compound  space group  system  method  remark  result
BaAgScSe2S  Cmcm  (011) surface, ending in Ag over SeS  r2SCAN meta-GGA  -  surface energy σ 0.42 J m-2
mayenite electride (Ca₆Al₇O₁₆)  -  neutral point defect V_Ca, under calcium-rich conditions  r2SCAN meta-GGA  -  E_f 1.71 eV
GaKGe₂F₈  P1̄, #2  -  r²SCAN+rVV10  -  energy above the hull (EAH) 78 meV atom⁻¹; cohesive energy per atom 4.20 eV atom⁻¹; mass density 3.79 g/cm³
tetragonal germanium dioxide  -  N_O-V_O pair  r2SCAN meta-GGA  -  (+2/+1) double donor level above the valence band 0.44 eV; (+1/-1) transition level above the valence band 2.16 eV
AlCuNiLa (101̄1) surface  R3m, #160  top layer a half-occupied layer of Al, then Ni  r2SCAN meta-GGA  -  electron work function 3.90 eV
Si3N4  -  H migration by the interstitial mechanism, β-phase, charge -1  CCSD(T) embedded in RPA+  this method missed its lab check  migration barrier along [0 0 1] 0.68 eV
RbW3Cl9  P-3  (10-10) surface, ending in 2 Cl over Cl, from the bulk band edges  HSE06 hybrid DFT  -  ionization potential (IP) 5.81 eV
Be₂PN₃  Cmc2₁, #36  point defect V_N, Wyck. 8b, frac. coords. 0.16 0.17 0.38  r²SCAN with HSE06 band edges  further charges may be stable  unpaired electron number in the q = +3 state 0.00; unpaired electron number in the q = +2 state 1; unpaired electron number in the q = +1 state 0.00; unpaired electron number in the q = -1 state 0.00; unpaired electron number in the q = -3 state 0.00
zinc blende indium phosphide  -  diffusion of interstitial Al, singly positive  RPA+ on HSE06's orbitals  The program warned of gap_may_close  migration barrier in all three dimensions 0.69 eV
PmPr₂Cs₃S₆  C2/m, #12  point defect Pr_Pm  r²SCAN+rVV10 with HSE06 band edges  4f levels left out  (+1/0) donor level above the valence band 0.05 eV; (+1/0) donor level below the conduction band 2.96 eV
cinnabar-type mercury selenide (112̄0) surface  P3₂21, #154  top layer Hg, then 2 Se and 2 Hg, from the bulk band edges  HSE06 hybrid DFT  -  electron affinity (EA) 4.38 eV
hexagonal lanthanum oxide  P3̄m1, #164  Ge_La-N_O pair  r2SCAN meta-GGA  the host may rearrange around N_O(+1)  binding energy of the complex (> 0 is attractive) for Ge_La• + N_O• -> (Ge_La-N_O)•• 1.18 eV
monoclinic ScSr₂SbO₆  -  point defect Zr_Sc, growth conditions giving the lowest defect formation energy  r²SCAN with HSE06 band edges  -  defect formation energy of the +1 charge state for E_F at the valence band edge -3.26 eV; defect formation energy of the -1 charge state for E_F at the valence band edge 6.40 eV
Ta₂Zr₄C₅  C2/m, #12  neutral point defect V_Zr, under zirconium-rich conditions  r2SCAN meta-GGA  -  defect formation energy without geometry optimisation 6.48 eV; change in total magnetic moment 0.0 μ_B
PtFe₄  I4/m, #87  dilute S impurity  r2SCAN meta-GGA  it replaces Fe  solution energy E_sol at solute saturation 1.84 eV; ΔV 3.2 Å³ per solute atom
BiNbO4  Pnna  -  r2SCAN meta-GGA  -  shortest Nb–O bond length 1.85 Å; shortest Bi–O bond length 2.14 Å
Nb₂Sr₄O₉  P6₃/m, #176  point defect Mn_Nb  r²SCAN with HSE06 band edges  -  unpaired electron number in the q = +2 state 0.00; unpaired electron number in the q = +1 state 1; unpaired electron number in the q = 0 state 2; unpaired electron number in the q = -1 state 3; unpaired electron number in the q = -2 state 4
hexagonal gallium nitride  -  Mn_Ga-Fᵢ pair  r2SCAN meta-GGA  Mn_Ga–F_i can rearrange into a lower defect  (+2/+1) double donor level above the valence band -0.23 eV; (+1/0) donor level above the valence band 0.43 eV; (0/-1) acceptor level above the valence band 1.01 eV; (-1/-2) double acceptor level above the valence band 2.77 eV
SnTlPS₄ (100) surface  Pna2₁, #33  top layer 2 S, then P  r²SCAN+rVV10  -  shift of the outer S atoms toward the vacuum, relative to the slab midplane -0.15 Å
ordered BeSn₀.₅Ge₀.₅P₂  I4̄, #82  point defect V_Ge  r²SCAN with HSE06 band edges  further charges may be stable  (+1/0) donor level above the valence band 0.25 eV; (+1/0) donor level below the conduction band 1.38 eV
Cu3MgFe2O8  R-3m  (10-11) surface, ending in half a plane of Cu over Fe  r2SCAN meta-GGA  -  local moment on the copper atoms nearest the surface 0.40 μ_B; local moment on the iron atoms nearest the surface 3.25 μ_B
TiGeSi  C2/c, #15  neutral point defect V_Ge, under germanium-rich conditions  r2SCAN meta-GGA  -  defect formation energy without geometry optimisation 2.06 eV; change in total magnetic moment 0.0 μ_B
HfNi4P2  P42/mnm  dilute Al solute  r2SCAN meta-GGA  it replaces Ni  solution energy E_sol at solute saturation 0.71 eV; ΔV 4.2 Å³ per solute atom
rhombohedral barium titanate  -  point defect Cu_Ti  r²SCAN with HSE06 band edges  further charges may be stable  (-1/-2) double acceptor level above the valence band 1.58 eV; (-1/-2) double acceptor level below the conduction band 2.38 eV; (-2/-3) triple acceptor level above the valence band 2.79 eV; (-2/-3) triple acceptor level below the conduction band 1.17 eV
Ni₄Ti₂HfSb₄ (001) surface  I4̄2m, #121  top layer 2 Ni, then Sb, from the bulk band edges  r2SCAN meta-GGA  -  ionization potential (IP) 4.47 eV
filled skutterudite CeFe4P12  Im-3  Se on P's site, in the growth that favours it most  r²SCAN with HSE06 band edges  -  defect formation enthalpy with the Fermi energy at midgap 1.34 eV
CaGe₄O₉  C2, #5  point defect Al_Ge, 4c lattice site at (0.22, 0.29, 0.32) in reduced coordinates  r²SCAN with HSE06 band edges  further charges may be stable  zero-phonon line (ZPL) for electron capture at q = 0 3.93 eV; relaxation energy E_rel (electron capture, initial charge 0) 1.28 eV; average phonon energy ⟨ħω⟩ for electron trapping at a defect of charge 0 61 meV; lower bound on the Huang–Rhys factor S for electron capture in charge state 0 21.0; classical barrier for electron capture by multiphonon emission at a center of charge 0 1.38 eV; emission peak energy for radiative electron capture in charge state 0 2.65 eV
MgZnSe2  Pmn21  Co on Mg's site  HSE06 hybrid DFT  -  (0/-1) acceptor level above the valence band 2.91 eV; (0/-1) acceptor level below the conduction band 0.10 eV
Nb₂.₂₅V₀.₇₅B₄  Immm, #71  disordered solid solution  r2SCAN meta-GGA  -  ΔH_f -0.81 eV atom⁻¹
AgBS₂ (110) surface  I4̄2d, #122  top layer S, then AgB, from the bulk band edges  r2SCAN meta-GGA  -  electron affinity (EA) 3.34 eV
BaZr0.5Bi0.5O3  Pm-3m  random alloy  HSE06 hybrid DFT  -  calculated energy gap 0.78 eV
anatase (titanium dioxide)  -  Al_Ti-N_O pair  HSE06 hybrid DFT  shallow levels aren't counted  most negative stable charge state -2 e